According to PET-OMat-S (machine-learned potential), Ti2Pd2Ni2InAl (P-4m2) has a shear modulus (Hill average) of 38.02 GPa, a Young's modulus (Hill average) of 105.0 GPa, an elastic constant C11 of 216.4 GPa, an elastic constant C12 of 85.36 GPa, an elastic constant C13 of 138.2 GPa and an elastic constant C33 of 166.4 GPa.

At the HSE level, TiVMoCo (Imm2) shows a calculated band gap of 0.0 eV.